DFT results

We ran r2SCAN+rVV10 on the band of the bend of OH bonded to Si (mixed with the Si-O stretch of O bonded to Ru and Si; motion of the slab's own bonds; the 2nd highest in wavenumber of 3 such; one mode per cell) at the reacting site after the step O-Ru(C5H5)(CO)2* + H2O → O-Ru(OH)(CO)2* + CpH (earlier: RuCpEt(CO)2 binds at O-H and loses Et as C2H6) on α-cristobalite SiO$_{2}$(101) with a single-silanol density of 4.9 nm⁻² (cell area 1.6 nm²) (remark: such values missed their lab check in r2SCAN+rVV10; the product may have lower forms) and found that its harmonic frequency is 1021 cm^-1. When the band of the O-H stretch of OH bonded to Ga (one mode per cell) at the reacting site after the step O-SiH2(NEt2)* + H2O → O-SiH2(OH)* + HNEt2 (earlier: SiH2(NEt2)2 binds at O-H and loses NEt2 as HNEt2) on amorphous InGaZnO$_{4}$ surface carrying 6.9 × 10¹⁴ OH/cm² (cell area 1.2 nm²) is calculated with r2SCAN+rVV10 (remark: such values missed their lab check in r2SCAN+rVV10; one small patch, and a learned potential made the glass; the product may have lower forms), the harmonic frequency is 3798 cm^-1, the anharmonic frequency (Morse estimate) is 3612 cm^-1 and the harmonic frequency with H replaced by D is 2765 cm^-1. When the band of the symmetric Mo-F stretch of F bonded to Mo (one mode per cell) at the reacting site after the step MoF6 → MoF5* + F* on pristine Ir(111) (cell area 1.0 nm²) is calculated with r2SCAN+rVV10 (remark: such values missed their lab check in r2SCAN+rVV10; the product may have lower forms), the harmonic frequency is 663 cm^-1. We ran rev-vdW-DF2 on the band of the rock of CH3 bonded to C (mixed with the twist of CH2 bonded to C and Zn; the 3rd highest in wavenumber of 4 such; 3 modes per cell) at the reacting site after the step ZnEt2 → ZnEt* + Et* on Ru(0001), with a quarter layer of O in hcp hollows (2×2) (cell area 1.0 nm²) (remark: such values missed their lab check in r2SCAN+rVV10; the product may have lower forms) and found that its intensity-weighted average harmonic wavenumber is 924 cm^-1. We ran PBEsol at r2SCAN's lattice on yttrium replacing hafnium adjacent to the hydrogen interstitial (Y$_{\mathrm{Hf}}$–H$_{\mathrm{i}}$) in polar orthorhombic HfO$_{2}$ (space group #29) (charge 0, C1 symmetry, local vibrational mode: the highest of 2, mainly a stretch of O-H) and found that its harmonic vibrational frequency is 3376 cm^-1. We ran r2SCAN on a phosphorus antisite on the indium site adjacent to a phosphorus antisite on the indium site (P$_{\mathrm{In}}$–P$_{\mathrm{In}}$) in ZB InP (charge +2, Cs symmetry, local vibrational mode: the 12th highest of 12 found about its light atoms, in a phonon gap) (remark: its lab check passed, but had no case like this; the defect has a further local mode, which wasn't calculated; further local modes may be missing; may depend on the cell's size and k-points) and found that its harmonic vibrational frequency is 187 cm^-1. When the band of the antisymmetric Hf-O stretch of O bonded to two Al and Hf (mixed with the skeletal bend at Al bonded to six O; one mode per cell) at the reacting site before the step O-H* + (O)2HfCl2* → (O)3HfCl* + HCl (earlier: HfCl4 binds at O-H and loses Cl as HCl, then the grafted group loses Cl as HCl to another O-H) on hydroxyl-covered (0001) face of alpha-Al$_{2}$O$_{3}$ with 15.3 bridged OH groups/nm² (cell area 1.4 nm²) is calculated with r2SCAN+rVV10 (remark: such values missed their lab check in r2SCAN+rVV10; less sure, as it couples to atoms that were held), the harmonic frequency is 777 cm^-1 and the harmonic frequency with H replaced by D is 782 cm^-1. When carbon replacing nitrogen adjacent to the hydrogen interstitial (C$_{\mathrm{N}}$–H$_{\mathrm{i}}$) in w-AlN (charge +4, C1 symmetry, local vibrational mode: the highest of 4, mainly a stretch of C-H) is calculated with RPBE at r2SCAN's lattice (remark: the structure may be metastable in r2SCAN), the harmonic vibrational frequency is 3115 cm^-1. We ran r2SCAN+rVV10 on the band of the Hf-N stretch of NH bonded to Hf and Si (one mode per cell) at the reacting site after the step N-H* + HfCl4 → N-HfCl3* + HCl on NH$_{2}$/H-terminated Si(100)-(2×1) (one of each per dimer, all NH$_{2}$ on the same side of the dimer row) (cell area 1.2 nm²) (remark: the product may have lower forms) and found that its harmonic frequency is 588 cm^-1 and its harmonic frequency with H replaced by D is 542 cm^-1. When a gain peak (mostly the antisymmetric C-H stretch of CH3 bonded to N; the 2nd highest in wavenumber of 3 such) in the infrared difference spectrum (after less before, reacting groups only, field normal to the surface, 20 cm-1 line width) of the step O-H* + Hf(NMe2)4 → O-Hf(NMe2)3* + HNMe2 on 4H-SiC(0001) surface with each topmost Si atom terminated by one OH group (cell area 1.0 nm²) is calculated with r2SCAN+rVV10 (remark: an idealized termination; the product may have lower forms), the harmonic frequency is 2995 cm^-1. When the band of the free N-H stretch of hydrogen-bonded NH2 bonded to Si (the higher in wavenumber of 2 such; one mode per cell) at the reacting site before the step N-H* + N-Hf(NH2)3* → (N)2Hf(NH2)2* + NH3 (earlier: HfCl4 binds at N-H and loses Cl as HCl, then NH3 replaces the grafted group's Cl with NH2, releasing HCl (three times)) on β-Si3N4(0001) with 6.0 NH2 and 6.0 NH per nm² (1.5 nm² cell) is calculated with rev-vdW-DF2 (remark: such values missed their lab check in r2SCAN+rVV10), the harmonic frequency is 3438 cm^-1. When the band of the symmetric N-C stretch of CH3 bonded to N (3 modes per cell) at the reacting site after the step O-H* + Hf(NMe2)4 → O-Hf(NMe2)3* + HNMe2 on hydroxylated MgO(111), with 13.1 bridging OH per nm² (cell area 0.9 nm²) is calculated with PBEsol (remark: such values missed their lab check in r2SCAN+rVV10; the product may have lower forms), the intensity-weighted average harmonic wavenumber is 959 cm^-1. We ran PBEsol on the band of the C-O stretch of O bonded to C and two W (the higher in wavenumber of 2 such; one mode per cell) at the reacting site after the step Mo(CO)6 → Mo(CO)5* + CO* on pristine W(110) (cell area 1.1 nm²) (remark: such values missed their lab check in r2SCAN+rVV10; the product may have lower forms) and found that its harmonic frequency is 1368 cm^-1. When C on As's site in zinc-blende AlAs (space group F-43m) (charge -1, Td symmetry, local vibrational mode: the highest of 4, 3-fold degenerate) is calculated with r2SCAN, the harmonic vibrational frequency is 613 cm^-1, the harmonic vibrational frequency (64-site supercell, single k-point) is 599 cm^-1 and the harmonic frequency with ¹³C substituted for ¹²C at the defect C atom is 593 cm^-1. When a nitrogen antisite on the gallium site (N$_{\mathrm{Ga}}$) in wurtzite GaN (charge +3, Cs symmetry, local vibrational mode: the highest of 6, mainly a stretch of N-N) is calculated with PBEsol at r2SCAN's lattice, the harmonic vibrational frequency is 1125 cm^-1. When the band of the S-H stretch of weakly hydrogen-bonded SH2 bonded to Zn (the 2nd highest in wavenumber of 4 such; one mode per cell) on (110) face of zinc-blende ZnS covered with one H$_{2}$S per outermost zinc atom, with one in three molecules dissociated into SH and H (cell area 1.2 nm²) is calculated with PBEsol, the harmonic frequency is 2273 cm^-1. When a gain peak (mostly the rock of CH3 bonded to N) in the infrared difference spectrum (after less before, reacting groups only, field normal to the surface, 20 cm-1 line width) of the step Si-H* + Hf(NEtMe)4 → Si-Hf(NEtMe)3* + HNEtMe on dimerized 2×1 (100) surface of Si$_{0.5}$Ge$_{0.5}$ with one hydrogen atom chemisorbed on each dimer atom (cell area 1.2 nm²) is calculated with r2SCAN+rVV10 (remark: one random arrangement of the alloy; the product may have lower forms), the harmonic frequency is 1243 cm^-1. When a substitutional indium atom adjacent to a substitutional nitrogen atom (In$_{\mathrm{Ge}}$–N$_{\mathrm{Ge}}$) in diamond-cubic Ge (at the measured lattice, charge 0, C3v symmetry, local vibrational mode: the highest of 2, 2-fold degenerate) is calculated with r2SCAN, the harmonic vibrational frequency is 431 cm^-1, the harmonic vibrational frequency (64-site supercell, single k-point) is 432 cm^-1 and the localised-mode wavenumber in the harmonic approximation for ¹⁵N rather than ¹⁴N on the defect's N site is 417 cm^-1. When aluminum replacing indium adjacent to nitrogen replacing oxygen (Al$_{\mathrm{In}}$–N$_{\mathrm{O}}$) in cubic In$_{2}$O$_{3}$ (charge +2, C1 symmetry, local vibrational mode: the 3rd highest of 3 found about its light atoms, in a phonon gap) is calculated with PBEsol at r2SCAN's lattice (remark: its lab check passed, but had no case like this), the harmonic vibrational frequency is 269 cm^-1. We ran r2SCAN on nitrogen replacing selenium adjacent to nitrogen replacing selenium (N$_{\mathrm{Se}}$–N$_{\mathrm{Se}}$) in 2H-WSe$_{2}$ (space group #194) (2H polytype, at the measured lattice, charge 0, Cs symmetry, local vibrational mode: the 2nd highest of 8, shared by the defect's N and N) and found that its harmonic vibrational frequency is 599 cm^-1 and its harmonic frequency with ¹⁵N substituted for ¹⁴N at both N atoms of the defect is 580 cm^-1.